Q: What does PW6B95-D3(BJ)//ωB97X-D3(BJ) give for the ligand-exchange reaction SiH(N(CH₃)₂)3 + Si₂H₆ → SiH₂(N(CH₃)₂)2 + CH₃N(CH₃)SiH₂SiH₃ in the gas phase (remark: not checked against measurements)?
A: The enthalpy change from reactants to products at 298 K is 28.9 kJ/mol.

Q: What does ωB97M-V//ωB97X-D3(BJ) give for Ir(Me-amd)(CO)₂ + NH₂ → Ir(CH₃NC(CH₂)NCH₃)(CO)₂ + NH₃ in the gas phase (Me-amd: N,N'-dimethylacetamidinate) (remark: this method missed its lab check on transition metals' reaction enthalpies)?
A: The enthalpy change from reactants to products at 298 K is -44.2 kJ/mol, the Gibbs free energy change for the reaction at 100 °C and 1 bar is -42.9 kJ/mol, the Gibbs free energy change for the reaction at 200 °C and 1 bar is -43.0 kJ/mol, the Gibbs free energy change for the reaction at 300 °C and 1 bar is -43.3 kJ/mol and the Gibbs free energy change for the reaction at 400 °C and 1 bar is -43.6 kJ/mol.

Q: What does r2SCAN-D4//ωB97X-D3(BJ) give for the gas-phase protolysis Sc(Me-amd)3 + CH3OH → Sc(Me-amd)2(CH3O) + HMe-amd (HMe-amd: N,N'-dimethylacetamidine, Me-amd: N,N'-dimethylacetamidinate) (remark: the same calculation in ωB97M-V missed its lab check on transition metals' reaction enthalpies)?
A: The enthalpy change from reactants to products at 298 K is 1.8 kJ/mol.

Q: What does PW6B95-D3(BJ)//ωB97X-D3(BJ) give for gas-phase silyl group transfer between MoO₂I₂ and Si₂Cl₆ producing MoO₂(SiCl₃)I and SiCl₃I (remark: not checked against measurements; a species has a lower, rearranged form)?
A: The enthalpy change from reactants to products at 298 K is 48.4 kJ/mol.

Task: estimate the CCSD(T)//ωB97X-D3(BJ) result for gas-phase ligand exchange between Si(CH₂CH₃)(CH₃)₃ and Zn(C₂H₅)₂ to form Si(CH₂CH₃)₂(CH₃)₂ and Zn(C₂H₅)(CH₃) (remark: not checked against measurements).
Answer: enthalpy change from reactants to products at 298 K -8.5 kJ/mol

Q: What does r2SCAN-D4//ωB97X-D3(BJ) give for the gas-phase ligand exchange PtH(CH3)2Cp + BH3 → PtH2(CH3)Cp + BH2CH3 (remark: not checked against measurements)?
A: The enthalpy change from reactants to products at 298 K is -79.2 kJ/mol.

Q: What does CCSD(T)//ωB97X-D3(BJ) give for the protolytic elimination of C₂H₆ from Ga(C₂H₅)(NH₂)₂ + NH₃ to form Ga(NH₂)₃ in the gas phase?
A: The enthalpy change from reactants to products at 298 K is -44.8 kJ/mol.

Task: estimate the PW6B95-D3(BJ)//ωB97X-D3(BJ) result for the gas-phase ligand exchange Rh(EtCp)(CO)2 + AlH3 → RhH(CO)2 + AlH2(EtCp) (remark: not checked against measurements).
Answer: enthalpy change from reactants to products at 298 K 79.6 kJ/mol

Q: What does r2SCAN-D4//ωB97X-D3(BJ) give for the gas-phase ligand exchange Mo((CH3)3CN)2Cl2 + AlH3 → MoH((CH3)3CN)2Cl + AlH2Cl (remark: not checked against measurements)?
A: The enthalpy change from reactants to products at 298 K is -33.5 kJ/mol.

Task: estimate the r2SCAN-D4//ωB97X-D3(BJ) result for gas-phase ligand exchange between Ru(CH₃)Cl₃ and Al(CH₃)₃ to form Ru(CH₃)₂Cl₂ and Al(CH₃)₂Cl (remark: not checked against measurements; a ground state's spin is unsure).
Answer: enthalpy change from reactants to products at 298 K -126.7 kJ/mol

Q: What does ωB97M-V//ωB97X-D3(BJ) give for the protolytic elimination of CH₃CHCH₂ from Ni(CH₂CHCH₂)₂ + HI to form Ni(CH₂CHCH₂)I in the gas phase (remark: this method missed its lab check on transition metals' reaction enthalpies)?
A: The enthalpy change from reactants to products at 298 K is -44.2 kJ/mol, the Gibbs free energy change for the reaction at 100 °C and 1 bar is -65.9 kJ/mol, the Gibbs free energy change for the reaction at 200 °C and 1 bar is -71.0 kJ/mol, the Gibbs free energy change for the reaction at 300 °C and 1 bar is -75.8 kJ/mol and the Gibbs free energy change for the reaction at 400 °C and 1 bar is -80.4 kJ/mol.

Task: estimate the PBE0-D3(BJ)//ωB97X-D3(BJ) result for the gas-phase abstraction Rh(MeCp)(chd) + H → Rh(cyclo[CH2CHCHCHCHCH])(MeCp) + H2 (chd: 1,3-cyclohexadiene) (remark: the same calculation in ωB97M-V missed its lab check on transition metals' reaction enthalpies).
Answer: enthalpy change from reactants to products at 298 K -79.7 kJ/mol

Task: estimate the PBE0-D3(BJ)//ωB97X-D3(BJ) result for the insertion reaction SiH(CH₃)₃ + GeH₂ → CH₃GeH₂SiH(CH₃)CH₃ in the gas phase.
Answer: enthalpy change from reactants to products at 298 K -168.4 kJ/mol

Task: estimate the ωB97M-V//ωB97X-D3(BJ) result for the protolytic elimination of CH₄ from Ga(CH₃)F₂ + HF to form GaF₃ in the gas phase.
Answer: enthalpy change from reactants to products at 298 K -53.6 kJ/mol, Gibbs free energy change for the reaction at 100 °C and 1 bar -46.5 kJ/mol, Gibbs free energy change for the reaction at 200 °C and 1 bar -44.7 kJ/mol, Gibbs free energy change for the reaction at 300 °C and 1 bar -42.7 kJ/mol and Gibbs free energy change for the reaction at 400 °C and 1 bar -40.7 kJ/mol

Task: estimate the CCSD(T)//ωB97X-D3(BJ) result for the gas-phase oxidative addition Ir(C2H4)Cp + CH4 → IrH(C2H4)(CH3)Cp (remark: the same calculation in ωB97M-V missed its lab check on transition metals' reaction enthalpies).
Answer: enthalpy change from reactants to products at 298 K -104.8 kJ/mol

Task: estimate the ωB97M-V//ωB97X-D3(BJ) result for the gas-phase silylation TaH3Cp2 + SiH4 → TaH3(SiH3)Cp + CpH (remark: not checked against measurements).
Answer: enthalpy change from reactants to products at 298 K 259.9 kJ/mol, Gibbs free energy change for the reaction at 100 °C and 1 bar 236.5 kJ/mol, Gibbs free energy change for the reaction at 200 °C and 1 bar 229.8 kJ/mol, Gibbs free energy change for the reaction at 300 °C and 1 bar 223.0 kJ/mol and Gibbs free energy change for the reaction at 400 °C and 1 bar 216.1 kJ/mol

Task: estimate the r2SCAN-D4//ωB97X-D3(BJ) result for gas-phase abstraction from Nb(CH₃)₃Cl₂ by OH to form Nb(CH₂)(CH₃)₂Cl₂ and H₂O (remark: the same calculation in ωB97M-V missed its lab check on transition metals' reaction enthalpies; a species has a lower, rearranged form).
Answer: enthalpy change from reactants to products at 298 K -92.6 kJ/mol

Task: estimate the PBE0-D3(BJ)//ωB97X-D3(BJ) result for gas-phase silyl group transfer between GeH₄ and SiH₂Cl₂ producing GeH₃SiHCl₂ and H₂ (remark: not checked against measurements).
Answer: enthalpy change from reactants to products at 298 K -6.2 kJ/mol

Task: estimate the ωB97M-V//ωB97X-D3(BJ) result for the gas-phase oxidative addition of CH₄ to Ir(CH₂CHCH₂)(CO)₂ to form IrH(CH₂CHCH₂)(CH₃)(CO)₂ (remark: this method missed its lab check on transition metals' reaction enthalpies).
Answer: enthalpy change from reactants to products at 298 K 39.1 kJ/mol, Gibbs free energy change for the reaction at 100 °C and 1 bar 93.9 kJ/mol, Gibbs free energy change for the reaction at 200 °C and 1 bar 108.4 kJ/mol, Gibbs free energy change for the reaction at 300 °C and 1 bar 122.6 kJ/mol and Gibbs free energy change for the reaction at 400 °C and 1 bar 136.5 kJ/mol

Q: What does PBE0-D3(BJ)//ωB97X-D3(BJ) give for the gas-phase reaction HfCl4 + SiH3OSiOSiH3 → Hf(SiCl(OSiH3)2)Cl3 (second reactant: a molecular model of a twofold Si, which is a silylene; surface modeled: silica) (remark: not checked against measurements; the new group bends back onto the metal, which a surface may not allow)?
A: The enthalpy change from reactants to products at 298 K is -60.5 kJ/mol.

Q: What does PW6B95-D3(BJ)//ωB97X-D3(BJ) give for the gas-phase ligand exchange SiH2I2 + Al(N(CH3)2)3 → SiHI2N(CH3)2 + AlH(N(CH3)2)2 (remark: not checked against measurements)?
A: The enthalpy change from reactants to products at 298 K is 4.7 kJ/mol.

Q: What does r2SCAN-D4//ωB97X-D3(BJ) give for gas-phase ligand exchange between BH(CH₃)₂ and SiH₄ to form BH₂CH₃ and SiH₃CH₃ (remark: not checked against measurements)?
A: The enthalpy change from reactants to products at 298 K is 16.6 kJ/mol.

Q: What does r2SCAN-D4//ωB97X-D3(BJ) give for the gas-phase protolysis Sc(Me-amd)Cp2 + HCOOH → Sc(Me-amd)(HCOO)Cp + CpH (Me-amd: N,N'-dimethylacetamidinate) (remark: the same calculation in ωB97M-V missed its lab check on transition metals' reaction enthalpies)?
A: The enthalpy change from reactants to products at 298 K is -40.6 kJ/mol.

Q: What does PW6B95-D3(BJ)//ωB97X-D3(BJ) give for the protolytic elimination of HCl from SiHCl₂OH + H₂O to form SiHCl(OH)₂ in the gas phase?
A: The enthalpy change from reactants to products at 298 K is -13.7 kJ/mol.

Q: What does r2SCAN-D4//ωB97X-D3(BJ) give for the reaction Sc(N(CH₃)₂)3(g) + Si₂H₆(g) → Sc(N(CH₃)₂)2(SiH₃)(g) + SiH₃N(CH₃)₂(g) (remark: not checked against measurements)?
A: The enthalpy change from reactants to products at 298 K is 48.5 kJ/mol.